Calculated properties

| crystal | symmetry | system | functional | remark | result |
|---|---|---|---|---|---|
| Ag₂GeMnS₄ | I4̄, No. 82 | - | AK13 | - | highest spin magnetic moment among all atomic sites 4.435 μB |
| Y6Ru5Ag | Immm | (001) surface, 21.5 Å film | WC | - | density of states N(E) averaged over approximately EF ± 0.2 eV 0.723 states/eV per atom |
| Ga₆HfV₆ | Immm, No. 71 | neutral vacant Ga site (13-fold site), vs. pure elements, 26 atoms/cell | PBEsol | doubtful: it relaxed to a cell whose proportions differ from the given one's by over 8% | E_f 3.21 eV |
| CuIr₂Ti | P4/mmm, No. 123 | neutral vacant Ti site, 32 atoms per supercell | PBEsol | - | density of states N(E) averaged over approximately EF ± 0.4 eV 0.825 states/eV per atom |
| CoGeO₆Tl₂ | R3, No. 146 | In at the Ge position, 1/4 substitution | HSE06 | - | net spin magnetic moment per cell 13 μB; highest spin magnetic moment among all atomic sites 2.887 μB |
| AuCa₂Pd(010) | P2₁/m, No. 11 | 4.5 Å thin film | WC | doubtful: it includes the strain energy of another functional's geometry | surface energy γ 1.03 J m-2 |
| Ru₄Ta₅W | P4/mmm, No. 123 | - | r2SCAN+D3(BJ) | - | ΔEf -0.33 eV atom⁻¹ |
| triclinic CuWO4 | P-1 | Nb substituting for Cu, 1 in 4 | r²SCAN | not the ground state | density of states N(E) averaged over approximately EF ± 0.4 eV 0.305 states/eV per atom; net spin magnetic moment per cell 0.000 μB; highest spin magnetic moment among all atomic sites 0.000 μB |
| Ni₃Pt₂Y | P6/mmm, No. 191 | - | r²SCAN | - | total magnetic moment per atom 0.33 Bohr magnetons per atom |
| In₂Pd₇Sr₃ | C2/m, No. 12 | - | HSE06 | - | density of states N(E) averaged over approximately EF ± 0.4 eV 0.350 states/eV per atom |
| AgIn₂MnTe₄ | I4̄2m, No. 121 | Cd at the In position, 1/8 substitution | r²SCAN | - | density of states N(E) averaged over approximately EF ± 0.4 eV 0.262 states/eV per atom; spin polarisation in the vicinity of the Fermi level -59.13 %; net spin magnetic moment per cell 17.58 μB; highest spin magnetic moment among all atomic sites 4.164 μB |
| Ge₄Pd₂Sr₃(110) | C2/m, No. 12 | 7.8 Å thin film | PBEsol | - | density of states N(E) averaged over approximately EF ± 0.2 eV 0.611 states/eV per atom |
| η-carbide-type Cu₂OTi₄ | - | Li at the Cu position, 1/8 substitution | SevenNet-l3i5 (machine-learned potential) | - | substitution energy E_sub 1.51 eV |
| HfTiN | P3m1 | neutral Ti-on-Hf antisite, 27-atom cell | SG4 | - | density of states N(E) averaged over approximately EF ± 0.4 eV 0.780 states/eV per atom |
| CaV2O6 | C2/m | Sn substituting for V, 1 in 6 | MGGAC | - | net spin magnetic moment per cell 0.978 μB; highest spin magnetic moment among all atomic sites 0.757 μB |
| Mg₃Pt₄Zn | I4/mmm, No. 139 | neutral vacant Zn site, vs. pure elements, 32 atoms/cell | r²SCAN | doubtful | E_f 1.96 eV |
| CoFeMnTi(110) | F4̄3m, No. 216 | 6.1 Å thin film | vdW-DF-C09 | doubtful | WF 4.41 eV |
| B₄Co₄Fe₃Ni | Cm, No. 8 | Mn at the Fe position (next to 4 B, 5 Co, 3 Fe and 3 Ni), 1/9 substitution | r2SCAN+rVV10 | - | substitution energy E_sub -0.46 eV |
| MoReS2Te2 | Imm2 | (110) surface, 5.0 Å film | r²SCAN | - | surface energy γ 0.51 J m-2 |
| BaRh₂Zn₂ | I4/mmm, No. 139 | - | HISS | - | density of states N(E) averaged over approximately EF ± 0.2 eV 0.231 states/eV per atom |
| Rh₂Y₂Zn(010) | C2/c, No. 15 | 5.3 Å thin film | r²SCAN | - | average distance from each atom to its closest neighbor 2.548 angstrom; separation of the film's two opposite outermost atomic planes 4.103 angstrom; smallest interatomic separation 2.476 angstrom |
| Heusler Cu₂InMn(110) | - | 6.5 Å thin film | r2SCAN+rVV10 | - | total magnetic moment per atom 1.04 Bohr magnetons per atom |
| Cr₄Fe | C2/m, No. 12 | - | r²SCAN | doubtful | average volume per atom 11.4 Å³/atom |
| InNiSc₂(110) | P4/mmm, No. 123 | 9.0 Å thin film | r²SCAN | - | surface energy γ 1.18 J m-2 |
| F₃KOTe | P2₁, No. 4 | neutral vacant F site (site 1 of 3), 24 atoms per supercell | mBEEF | - | net spin magnetic moment per cell 1 μB; highest spin magnetic moment among all atomic sites 0.372 μB |
| AlC₂V₃ | P6₃/mmc, No. 194 | B at the C position, 1/16 substitution | r²SCAN | - | substitution energy E_sub 0.51 eV |
| pyrite-type GeN2 | Pa-3 | Ru substituting for Ge, 1 in 16 | HSE06 | - | computed widest gap in the density of states around EF 2.615 eV; computed HOMO-LUMO gap 0.793 eV |
| Ge₂IrPt(010) | P2₁/m, No. 11 | 7.4 Å thin film | WC | - | WF 4.75 eV |
| CrNiP(010) | Pnma, No. 62 | 3.5 Å thin film | r²SCAN | not the ground state | density of states N(E) averaged over approximately EF ± 0.2 eV 0.542 states/eV per atom; spin polarisation in the vicinity of the Fermi level 44.76 %; highest spin magnetic moment among all atomic sites 3.576 μB |
| CsKNa₂SeTe | Pm, No. 6 | - | HSE06 | - | ρ 3.370 g cm⁻³; average distance from each atom to its closest neighbor 3.206 angstrom; a-axis length 9.658 angstrom; b-axis length 5.036 angstrom; c 9.659 angstrom; β (conventional cell) 117.0 ° |
| CoMn2S4 | C2/m | - | r²SCAN | not the ground state; doubtful: the cell isn't fully relaxed | density of states N(E) averaged over approximately EF ± 0.4 eV 0.404 states/eV per atom; spin polarisation in the vicinity of the Fermi level 86.49 %; highest spin magnetic moment among all atomic sites 3.798 μB |
| Pb2RuBiO6 | P21/c | (001) surface, 8.3 Å film | r2SCAN+rVV10 | not the ground state | ionization energy 4.53 eV |